Relaxed structures from a DFT study of interstitial O near the interface of monoclinic HfO2(001) on amorphous SiO2

They can include metastable forms and reference structures, such as a clean host or a free molecule. Learned potentials proposed many of the starting structures, and made any amorphous part.

A periodic cell (Hf50O179Si39), relaxed in HSE06:
268
Lattice="11.4649 0 0 0.1224 11.5557 0 0 0 26.6217" pbc="T T T"
O 10.482 1.831 0.105
O 0.532 4.079 0.052
O 2.847 8.648 0.067
O 7.934 8.87 0.115
O 3.446 11.343 0.107
O 1.184 6.727 0.243
O 6.16 4.166 0.309
O 2.79 2.32 0.525
O 9.623 5.283 0.514
O 0.57 9.31 0.538
O 7.434 0.267 0.636
O 5.445 7.046 0.735
Hf 5.661 11.427 0.715
Hf 3.539 6.791 0.933
Hf 9.982 9.017 0.994
Hf 0.775 2.229 1.223
Hf 7.756 4.488 1.261
Hf 9.109 0.787 1.413
Hf 4.719 3.208 1.373
Hf 2.397 10.101 1.548
Hf 0.117 5.579 1.595
Hf 6.811 7.999 1.674
O 1.19 0.317 1.786
O 8.304 2.685 1.825
O 3.621 4.92 1.766
O 5.858 9.74 1.908
O 10.618 7.347 2.018
O 5.457 1.465 2.347
O 10.119 10.692 2.416
O 0.899 3.774 2.545
O 7.736 6.174 2.463
O 3.273 8.361 2.556
O 10.814 1.745 2.74
O 8.608 8.667 2.728
O 6.298 4.024 2.829
O 1.656 6.263 2.84
O 3.858 10.969 2.775
O 3.538 2.859 3.221
O 10.308 5.108 3.229
O 8.129 0.555 3.291
O 1.248 9.742 3.276
O 5.87 7.577 3.482
Hf 0.207 0 3.658
Hf 7.14 2.296 3.691
Hf 2.617 4.62 3.698
Hf 9.486 6.967 3.716
Hf 4.829 9.35 3.746
Hf 3.96 1.061 4.027
Hf 1.761 7.931 4.132
Hf 8.658 10.301 4.107
Hf 10.853 3.35 4.16
Hf 6.307 5.692 4.176
O 1.931 0.791 4.412
O 8.851 3.035 4.512
O 4.316 5.385 4.489
O 6.648 10.019 4.469
O 11.22 7.556 4.572
O 5.852 1.315 5.028
O 1.301 3.637 5.103
O 8.208 5.929 5.119
O 10.539 10.553 5.054
O 3.635 8.249 5.155
O 11.149 1.466 5.338
O 4.371 10.72 5.347
O 6.601 3.776 5.386
O 2.065 6.076 5.422
O 8.949 8.382 5.378
O 3.59 2.05 5.898
O 1.358 8.969 5.922
O 8.274 11.298 5.929
O 10.494 4.384 5.957
O 5.952 6.598 6.048
Hf 1.591 1.737 6.285
Hf 8.477 4.054 6.347
Hf 10.849 8.618 6.346
Hf 6.275 10.958 6.295
Hf 3.925 6.355 6.379
Hf 9.9 0.416 6.715
Hf 5.313 2.751 6.715
Hf 3.102 9.652 6.744
Hf 0.77 5.063 6.79
Hf 7.696 7.346 6.793
O 2.135 11.443 7.041
O 8.966 2.232 7.131
O 4.368 4.533 7.147
O 6.715 9.123 7.108
O 11.316 6.854 7.24
O 10.875 10.275 7.648
O 6.203 1.048 7.654
O 1.648 3.351 7.713
O 8.568 5.653 7.769
O 3.998 7.957 7.766
O 0.102 1.285 7.947
O 4.783 10.515 7.931
O 7.018 3.622 7.988
O 2.449 5.91 8.045
O 9.354 8.188 8.036
O 8.825 0.077 8.522
O 4.274 2.425 8.533
O 2.008 9.297 8.51
O 11.154 4.703 8.616
O 6.661 7.029 8.679
Hf 7.907 1.868 8.898
Hf 5.667 8.803 8.941
Hf 1.088 11.109 8.874
Hf 3.323 4.202 8.976
Hf 10.233 6.507 9.068
Hf 4.7 0.593 9.284
Hf 0.16 2.889 9.372
Hf 7.097 5.2 9.433
Hf 9.379 9.827 9.361
Hf 2.493 7.549 9.455
O 2.706 0.251 9.666
O 7.392 9.53 9.732
O 9.637 2.438 9.858
O 5.095 4.879 9.868
O 0.531 7.091 9.927
O 6.584 0.837 10.25
O 11.258 10.128 10.201
O 2.021 3.174 10.305
O 8.96 5.372 10.39
O 4.428 7.73 10.387
O 0.465 0.986 10.547
O 7.334 3.285 10.521
O 5.139 10.223 10.515
O 2.837 5.593 10.644
O 9.698 7.903 10.734
O 4.316 1.623 11.061
O 2.114 8.819 11.113
O 8.976 10.936 11.144
O 11.254 3.867 11.248
Hf 2.322 1.202 11.525
O 6.717 6.109 11.515
Hf 9.218 3.621 11.571
Hf 4.713 5.91 11.633
Hf 7.064 10.449 11.605
Hf 0.121 8.229 11.717
Hf 6.126 2.196 11.79
Hf 10.766 11.515 11.833
Hf 3.857 9.454 11.9
Hf 1.555 4.581 12.034
O 3.033 11.133 12.341
Hf 8.413 7.02 12.383
O 7.522 8.748 12.376
O 5.013 3.848 12.513
O 1.47 6.857 12.588
O 11.034 9.819 12.71
O 9.646 1.643 12.775
O 2.542 2.882 12.845
O 7.209 0.67 12.862
O 7.622 3.067 13.018
O 4.017 7.683 12.988
O 9.347 4.934 13.075
O 5.454 10.496 13.094
O 0.706 0.641 13.15
O 10.487 7.053 13.177
O 3.291 5.367 13.285
O 4.777 1.589 13.595
Si 8.259 1.702 13.618
Si 3.99 3.096 13.557
Si 2.731 6.863 13.595
O 0.468 4.76 13.652
Si 10.581 5.561 13.934
Si 5.034 0.047 14.238
O 1.639 9.816 14.268
O 8.082 6.913 14.363
Si 0.853 11.271 14.465
O 10.812 10.994 15.047
O 3.855 3.456 15.085
O 2.344 7.397 15.072
O 3.944 11.064 15.118
O 8.22 1.698 15.237
O 6.167 0.254 15.355
O 10.392 5.341 15.531
Si 1.643 8.786 15.532
O 8.989 9.089 15.546
O 1.524 0.399 15.724
Si 8.246 7.648 15.768
O 0.093 8.601 15.921
Si 10.387 9.736 15.985
Si 6.915 1.398 16.194
Si 2.903 11.123 16.334
O 6.004 2.734 16.418
O 6.793 7.866 16.413
Si 4.595 3.549 16.506
O 2.457 9.59 16.689
O 4.75 5.131 16.769
O 9.05 6.876 16.976
Si 10.255 5.808 17.068
O 10.309 10.274 17.485
O 3.386 0.301 17.624
O 7.271 0.78 17.636
O 3.574 2.926 17.581
O 0.176 6.486 17.559
O 4.591 7.697 17.634
Si 6.086 8.335 17.767
O 6.284 9.929 17.837
Si 4.229 6.14 17.928
O 9.989 4.649 18.215
O 2.656 5.999 18.171
Si 3.097 1.662 18.457
Si 7.073 11.089 18.639
O 1.523 1.713 18.796
Si 1.202 6.276 18.781
Si 10.07 10.506 19.045
O 5.055 5.662 19.23
O 6.67 7.741 19.169
O 8.48 10.644 19.291
O 10.771 0.271 19.46
Si 10.695 4.324 19.67
O 0.693 5.018 19.656
O 1.22 7.578 19.718
O 3.997 1.686 19.782
O 6.07 11.472 19.828
Si 0.347 1.426 19.876
O 10.602 9.236 19.9
O 10.915 2.759 19.983
Si 6.171 6.483 20.049
O 7.429 5.54 20.367
Si 0.546 8.767 20.541
O 1.554 10.029 20.494
Si 5.138 0.994 20.675
O 9.848 4.918 20.922
O 6.24 2.026 21.216
O 1.1 0.963 21.261
O 5.44 6.897 21.443
O 3.579 11.012 21.44
Si 8.41 5.162 21.592
Si 1.941 11.108 21.631
O 4.372 0.392 22.018
O 5.277 4.284 21.991
O 0.35 8.356 22.1
O 7.844 3.814 22.329
Si 6.365 3.146 22.357
Si 5.049 5.787 22.553
O 8.384 6.389 22.671
O 3.557 5.87 23.105
O 1.436 10.545 23.071
Si 0.542 9.224 23.45
O 6.015 2.411 23.771
O 6.048 5.952 23.808
Si 7.44 6.719 23.966
O 10.571 9.686 24
O 10.191 0.653 24.328
O 1.723 4.645 24.349
O 7.144 8.267 24.254
O 11.232 2.975 24.422
Si 3.23 5.164 24.535
O 3.493 1.446 24.584
O 1.219 8.349 24.62
O 8.189 10.559 24.568
Si 4.805 2.412 24.834
O 10.731 5.5 24.764
Si 9.745 10.776 24.835
O 4.189 3.894 24.855
Si 0.344 4.346 25.064
Si 11.101 1.603 25.217
O 8.165 6.08 25.268
Si 7.239 9.481 25.328
O 1.133 1.096 25.714
O 3.439 6.18 25.713
Si 9.693 6.209 25.775
O 5.883 10.199 25.764
Si 2.774 1.117 25.995
O 10.158 7.704 26.051
Si 1.337 8.205 26.216
O 5.21 1.842 26.322
O 9.952 10.772 26.447

A periodic cell (Hf50O179Si39), relaxed in HSE06:
268
Lattice="11.4649 0 0 0.1224 11.5557 0 0 0 26.6217" pbc="T T T"
O 10.49 1.778 0.103
O 0.519 4.021 0.06
O 2.85 8.589 0.055
O 7.939 8.818 0.124
O 3.459 11.288 0.107
O 6.13 4.124 0.318
O 1.224 6.636 0.327
O 2.792 2.26 0.524
O 9.617 5.22 0.546
O 0.571 9.222 0.52
O 7.451 0.228 0.624
O 5.478 6.989 0.727
Hf 5.681 11.384 0.69
Hf 3.572 6.743 0.934
Hf 9.984 8.962 0.999
Hf 0.778 2.177 1.221
Hf 7.731 4.449 1.263
Hf 9.119 0.749 1.415
Hf 4.703 3.157 1.393
Hf 2.396 10.047 1.537
Hf 0.106 5.51 1.623
Hf 6.815 7.962 1.687
O 1.183 0.259 1.778
O 8.295 2.647 1.824
O 3.61 4.884 1.777
O 5.842 9.7 1.892
O 10.613 7.294 2.027
O 5.451 1.411 2.358
O 10.115 10.646 2.417
O 7.729 6.131 2.476
O 3.268 8.304 2.548
O 0.895 3.717 2.556
O 10.812 1.696 2.74
O 8.607 8.627 2.733
O 6.288 3.982 2.837
O 3.832 10.917 2.789
O 1.622 6.204 2.895
O 3.531 2.818 3.227
O 8.13 0.52 3.288
O 10.301 5.066 3.258
O 1.24 9.693 3.264
O 5.863 7.544 3.484
Hf 7.142 2.257 3.693
Hf 2.613 4.583 3.716
Hf 9.486 6.929 3.727
Hf 4.823 9.317 3.746
Hf 0.334 11.51 3.656
Hf 3.957 1.018 4.029
Hf 1.754 7.891 4.135
Hf 8.656 10.267 4.108
Hf 10.85 3.305 4.17
Hf 6.304 5.657 4.184
O 1.926 0.76 4.413
O 8.846 2.999 4.521
O 4.312 5.358 4.494
O 6.642 9.997 4.462
O 11.213 7.531 4.583
O 5.851 1.289 5.033
O 1.297 3.61 5.112
O 8.206 5.903 5.129
O 10.538 10.525 5.056
O 3.631 8.226 5.154
O 11.149 1.438 5.341
O 4.37 10.697 5.347
O 6.599 3.755 5.39
O 2.066 6.052 5.442
O 8.944 8.361 5.379
O 3.589 2.025 5.898
O 1.355 8.952 5.918
O 8.274 11.276 5.928
O 10.493 4.354 5.967
O 5.951 6.577 6.051
Hf 1.589 1.721 6.287
Hf 10.846 8.607 6.346
Hf 6.272 10.945 6.293
Hf 8.475 4.039 6.351
Hf 3.924 6.341 6.385
Hf 9.897 0.401 6.716
Hf 5.309 2.734 6.716
Hf 3.098 9.636 6.741
Hf 0.765 5.048 6.795
Hf 7.692 7.332 6.795
O 2.136 11.43 7.043
O 8.968 2.219 7.134
O 4.362 4.516 7.143
O 6.708 9.109 7.101
O 11.314 6.843 7.243
O 6.204 1.037 7.657
O 1.647 3.341 7.718
O 10.875 10.265 7.652
O 8.569 5.642 7.777
O 3.997 7.949 7.766
O 0.104 1.278 7.947
O 4.781 10.509 7.93
O 7.02 3.613 7.992
O 2.45 5.905 8.05
O 9.352 8.182 8.032
O 8.829 0.075 8.523
O 4.275 2.42 8.534
O 2.003 9.29 8.504
O 11.156 4.703 8.627
O 6.666 7.031 8.681
Hf 7.916 1.866 8.901
Hf 5.668 8.803 8.939
Hf 1.093 11.105 8.874
Hf 3.326 4.201 8.976
Hf 10.236 6.51 9.069
Hf 4.704 0.589 9.283
Hf 0.162 2.887 9.374
Hf 7.102 5.2 9.434
Hf 9.38 9.82 9.36
Hf 2.493 7.549 9.455
O 2.709 0.249 9.67
O 7.39 9.543 9.719
O 9.639 2.444 9.867
O 5.095 4.899 9.851
O 0.529 7.104 9.929
O 11.261 10.13 10.207
O 6.589 0.843 10.251
O 2.023 3.18 10.31
O 8.965 5.391 10.406
O 4.427 7.739 10.386
O 0.47 0.992 10.536
O 7.344 3.294 10.524
O 5.142 10.232 10.512
O 2.834 5.604 10.635
O 9.693 7.932 10.72
O 4.322 1.627 11.058
O 2.119 8.85 11.102
O 8.974 10.95 11.134
O 11.259 3.874 11.254
Hf 2.324 1.222 11.522
O 6.718 6.119 11.508
Hf 9.226 3.639 11.585
Hf 4.713 5.936 11.616
Hf 7.066 10.466 11.597
Hf 0.121 8.271 11.704
Hf 6.134 2.205 11.782
Hf 10.758 11.539 11.82
Hf 3.855 9.484 11.899
Hf 1.557 4.605 12.031
Hf 8.415 7.038 12.366
O 7.513 8.757 12.354
O 3.04 11.162 12.355
O 5.013 3.869 12.453
O 1.468 6.899 12.575
O 11.023 9.854 12.718
O 9.646 1.667 12.77
O 2.546 2.909 12.849
O 7.217 0.685 12.871
O 7.618 3.084 13.028
O 4.018 7.728 12.994
O 0.702 0.682 13.123
O 9.355 4.951 13.097
O 10.486 7.082 13.144
O 5.478 10.533 13.085
O 3.292 5.414 13.258
Si 4.011 3.129 13.518
O 4.772 1.616 13.588
Si 8.264 1.72 13.623
Si 2.727 6.906 13.583
O 0.476 4.797 13.65
Si 10.594 5.609 13.928
Si 5.049 0.078 14.232
O 1.625 9.864 14.252
O 8.089 6.967 14.351
Si 0.854 11.325 14.445
O 3.972 3.596 15.014
O 2.32 7.445 15.058
O 3.969 11.025 15.084
O 10.823 11.081 15.07
O 8.248 1.705 15.243
O 6.136 0.345 15.385
O 10.44 5.464 15.535
Si 1.613 8.835 15.514
O 8.954 9.199 15.477
O 1.568 0.467 15.664
Si 8.245 7.743 15.733
O 11.52 8.668 15.88
Si 10.357 9.808 15.969
Si 6.931 1.473 16.205
Si 2.918 11.157 16.282
O 6.099 2.867 16.386
Si 4.697 3.696 16.434
O 6.796 7.896 16.412
O 4.796 5.277 16.733
O 2.418 9.648 16.677
O 9.098 7.043 16.947
Si 10.303 5.983 17.054
O 3.427 0.379 17.536
O 3.645 3.052 17.451
O 10.237 10.27 17.496
O 0.215 6.672 17.553
O 7.245 0.87 17.667
O 4.62 7.803 17.676
Si 6.145 8.376 17.793
Si 4.238 6.24 17.918
O 6.438 9.953 17.857
O 10.014 4.854 18.213
O 2.663 6.106 18.16
Si 3.126 1.792 18.278
O 1.533 1.91 18.478
Si 7.099 11.172 18.683
Si 1.236 6.5 18.785
Si 10.122 10.686 19.035
O 10.833 0.491 19.247
O 5.031 5.709 19.219
O 6.694 7.748 19.199
O 8.537 10.838 19.368
Si 0.426 1.638 19.626
O 3.994 1.817 19.623
O 1.352 7.863 19.631
Si 10.716 4.52 19.659
O 0.653 5.33 19.736
O 11.016 2.957 19.833
O 5.977 11.466 19.8
O 10.812 9.566 19.984
Si 6.165 6.483 20.057
O 7.4 5.505 20.346
Si 4.879 0.9 20.605
Si 0.77 9.038 20.553
O 1.886 10.219 20.579
O 1.301 1.236 20.934
O 9.813 4.92 20.941
O 5.924 1.808 21.411
O 3.745 0.141 21.506
O 5.447 6.854 21.473
Si 2.255 11.515 21.474
Si 8.349 5.064 21.574
O 5.239 4.227 21.972
O 0.563 8.518 22.074
O 7.774 3.653 22.183
Si 6.274 3.045 22.361
Si 5.025 5.725 22.554
O 8.315 6.233 22.715
O 1.536 11.381 22.96
O 3.529 5.817 23.096
Si 0.696 9.095 23.567
O 1.947 10.196 23.662
O 5.995 5.849 23.84
O 6.042 2.446 23.858
Si 7.392 6.603 24.01
O 10.748 9.687 24.027
O 10.166 0.614 24.339
O 7.117 8.158 24.28
O 11.245 2.919 24.416
O 1.693 4.64 24.363
Si 3.205 5.138 24.541
O 8.275 10.397 24.521
O 3.531 1.393 24.592
O 1.165 8.011 24.654
O 10.686 5.424 24.78
Si 9.808 10.705 24.836
Si 4.806 2.397 24.881
O 4.135 3.854 24.889
Si 0.325 4.295 25.073
Si 11.108 1.549 25.211
O 8.126 5.984 25.32
Si 7.269 9.4 25.318
O 1.139 1.048 25.719
O 3.446 6.165 25.705
O 5.934 10.174 25.729
Si 9.665 6.136 25.802
Si 2.779 1.056 25.987
O 10.129 7.631 26.063
Si 1.348 8.085 26.25
O 5.213 1.804 26.355
O 9.971 10.711 26.451

A periodic cell (Hf50O179Si39, charge -1, net moment 1 μB), relaxed in HSE06:
268
Lattice="11.4649 0 0 0.1224 11.5557 0 0 0 26.6217" pbc="T T T"
O 10.566 1.764 0.054
O 8.011 8.875 0.131
O 1.32 6.603 0.156
O 3.445 11.221 0.155
O 6.155 3.971 0.297
O 9.574 5.211 0.524
O 0.66 9.197 0.52
O 2.829 2.401 0.587
Hf 3.644 6.527 0.58
O 5.531 6.966 0.57
O 7.482 0.215 0.705
Hf 5.701 11.356 0.821
Hf 10.033 8.951 0.996
Hf 0.857 2.123 1.155
Hf 7.737 4.385 1.258
Hf 9.189 0.738 1.414
Hf 4.733 3.077 1.413
Hf 2.458 10.006 1.515
Hf 0.152 5.5 1.552
Hf 6.843 7.896 1.637
O 1.244 0.237 1.81
O 8.357 2.622 1.843
O 3.672 4.897 1.78
O 5.889 9.604 1.932
O 10.67 7.278 2.002
O 7.749 6.098 2.447
O 10.154 10.612 2.42
O 5.555 1.405 2.49
O 0.929 3.714 2.487
O 3.284 8.324 2.556
O 10.857 1.672 2.725
O 8.64 8.585 2.716
O 6.345 3.959 2.849
O 3.93 10.921 2.772
O 1.609 6.188 2.859
O 10.334 5.04 3.2
O 8.206 0.503 3.325
O 3.56 2.791 3.253
O 1.264 9.679 3.261
O 5.88 7.481 3.436
Hf 0.375 11.491 3.647
Hf 7.178 2.22 3.716
Hf 2.639 4.579 3.667
Hf 9.523 6.892 3.695
Hf 4.844 9.259 3.729
Hf 4.003 0.993 4.061
Hf 10.891 3.287 4.118
Hf 1.791 7.874 4.089
Hf 8.684 10.23 4.103
Hf 6.327 5.626 4.166
O 1.969 0.72 4.434
O 8.896 2.987 4.522
O 4.338 5.314 4.505
O 6.672 9.956 4.477
O 11.233 7.512 4.566
O 5.891 1.254 5.093
O 1.323 3.58 5.079
O 8.229 5.876 5.106
O 10.561 10.495 5.06
O 3.656 8.18 5.158
O 11.175 1.412 5.339
O 6.632 3.716 5.4
O 2.086 6.022 5.419
O 8.968 8.328 5.379
O 4.391 10.655 5.352
O 3.617 1.993 5.928
O 10.525 4.346 5.937
O 1.381 8.924 5.905
O 8.298 11.235 5.942
O 5.973 6.561 6.039
Hf 1.61 1.693 6.278
Hf 8.515 4.01 6.331
Hf 10.874 8.581 6.329
Hf 6.295 10.912 6.294
Hf 3.943 6.312 6.368
Hf 9.92 0.37 6.705
Hf 5.34 2.707 6.731
Hf 3.112 9.605 6.732
Hf 0.786 5.024 6.767
Hf 7.712 7.307 6.779
O 8.988 2.191 7.141
O 6.73 9.08 7.121
O 2.148 11.401 7.055
O 4.39 4.494 7.159
O 11.329 6.815 7.238
O 6.223 1.005 7.688
O 1.661 3.321 7.707
O 10.892 10.238 7.655
O 8.579 5.622 7.756
O 4.009 7.923 7.769
O 4.795 10.482 7.941
O 0.118 1.251 7.956
O 7.04 3.584 7.996
O 2.461 5.882 8.044
O 9.366 8.156 8.044
O 8.842 0.042 8.53
O 2.007 9.259 8.504
O 4.293 2.397 8.556
O 11.159 4.667 8.61
O 6.671 6.998 8.68
Hf 7.922 1.829 8.9
Hf 5.678 8.773 8.94
Hf 1.096 11.072 8.877
Hf 3.331 4.176 8.969
Hf 10.242 6.475 9.057
Hf 4.712 0.559 9.291
Hf 0.166 2.86 9.365
Hf 7.105 5.17 9.415
Hf 2.492 7.521 9.448
Hf 9.381 9.794 9.365
O 2.712 0.222 9.68
O 7.394 9.512 9.748
O 9.646 2.4 9.88
O 5.097 4.871 9.867
O 0.527 7.074 9.933
O 11.255 10.098 10.22
O 6.591 0.814 10.274
O 2.019 3.154 10.304
O 8.962 5.335 10.366
O 4.423 7.711 10.392
O 7.338 3.261 10.524
O 5.143 10.205 10.525
O 0.467 0.96 10.556
O 2.829 5.578 10.638
O 9.686 7.883 10.748
O 4.32 1.593 11.08
O 2.11 8.82 11.103
O 8.973 10.928 11.157
O 11.254 3.852 11.251
Hf 2.321 1.195 11.525
O 6.718 6.105 11.519
Hf 9.214 3.609 11.566
Hf 4.71 5.915 11.616
Hf 7.059 10.452 11.614
Hf 0.104 8.243 11.71
Hf 6.127 2.19 11.792
Hf 10.755 11.519 11.846
Hf 3.841 9.462 11.897
Hf 1.546 4.584 12.026
Hf 8.387 7.024 12.401
O 7.505 8.753 12.396
O 3.012 11.131 12.366
O 5.003 3.855 12.479
O 1.446 6.88 12.587
O 11.035 9.83 12.732
O 9.63 1.636 12.822
O 2.536 2.889 12.838
O 7.198 0.675 12.897
O 7.612 3.076 13.026
O 9.331 4.952 13.049
O 3.999 7.72 13.007
O 5.445 10.521 13.106
O 0.692 0.664 13.167
O 10.459 7.074 13.21
O 3.277 5.403 13.259
Si 3.989 3.117 13.533
O 4.776 1.619 13.622
Si 2.709 6.893 13.59
Si 8.236 1.719 13.655
O 0.456 4.78 13.65
Si 10.56 5.567 13.922
Si 5.035 0.071 14.252
O 1.614 9.85 14.303
O 7.99 6.908 14.38
Si 0.842 11.309 14.49
O 3.862 3.585 15.026
O 2.308 7.428 15.072
O 3.934 11.109 15.13
O 10.809 11.052 15.099
O 8.158 1.753 15.281
O 6.149 0.275 15.394
O 9.057 9.08 15.382
O 10.314 5.314 15.507
Si 1.644 8.826 15.567
O 1.518 0.438 15.744
Si 8.238 7.715 15.733
O 0.112 8.691 16.043
Si 10.36 9.775 15.995
Si 6.844 1.452 16.237
O 5.902 2.77 16.433
O 6.851 8.148 16.419
Si 2.902 11.166 16.351
Si 4.512 3.619 16.486
O 2.492 9.624 16.705
O 4.717 5.181 16.818
O 9.048 6.937 16.94
Si 10.223 5.829 17.03
O 3.369 2.998 17.434
O 0.208 6.424 17.446
O 10.041 10.262 17.485
O 3.345 0.37 17.644
O 4.629 7.783 17.593
O 7.15 0.896 17.718
Si 6.077 8.511 17.767
Si 4.264 6.242 17.956
O 6.101 10.108 17.967
O 9.935 4.719 18.217
O 2.693 6.138 18.242
Si 2.997 1.763 18.401
Si 1.177 6.289 18.727
O 1.435 1.747 18.801
Si 6.91 11.258 18.778
Si 9.895 10.563 19.05
O 6.726 7.912 19.128
O 5.139 5.82 19.241
O 10.653 0.323 19.361
O 8.328 10.771 19.385
O 3.974 1.955 19.646
O 0.716 4.988 19.566
Si 10.679 4.384 19.652
O 0.999 7.585 19.651
Si 0.225 1.457 19.846
O 10.422 9.295 19.918
O 5.823 0.142 19.998
O 10.817 2.809 19.973
Si 6.236 6.686 20.049
O 7.53 5.803 20.389
O 1.39 10.016 20.428
Si 0.368 8.765 20.512
Si 5.083 1.413 20.667
O 6.319 2.437 20.916
O 9.926 5.085 20.91
O 0.911 0.944 21.241
O 3.401 11.078 21.335
O 5.479 7.189 21.403
Si 8.501 5.366 21.603
Si 1.777 11.09 21.574
O 5.395 4.626 21.85
O 4.273 1.397 22.088
O 0.235 8.316 22.066
Si 6.433 3.425 22.188
O 7.933 4.005 22.299
Si 5.057 6.069 22.496
O 8.448 6.535 22.735
O 3.527 6.102 22.973
O 1.324 10.492 23.014
Si 0.478 9.155 23.432
Si 4.337 2.198 23.513
O 5.918 2.656 23.534
O 3.498 3.568 23.649
O 6.01 6.199 23.784
Si 7.454 6.854 23.997
O 10.516 9.577 24.036
Si 3.048 5.044 24.124
O 1.451 5.039 24.163
O 7.255 8.415 24.245
O 10.436 0.556 24.325
O 11.396 2.903 24.343
O 3.614 1.203 24.534
O 1.224 8.294 24.576
O 10.474 5.32 24.715
O 8.255 10.697 24.657
Si 9.838 10.773 24.869
Si 0.266 4.35 24.983
Si 11.327 1.551 25.205
O 8.064 6.161 25.331
Si 7.32 9.572 25.379
O 3.631 5.492 25.547
O 1.34 1.185 25.794
Si 9.614 6.138 25.794
O 5.931 10.197 25.816
Si 3.254 1.169 26.127
O 10.219 7.585 26.073
Si 1.4 8.109 26.171
O 10.052 10.723 26.477
O 4.893 1.545 26.599
O 0.535 4.082 26.581
O 2.948 8.463 26.592
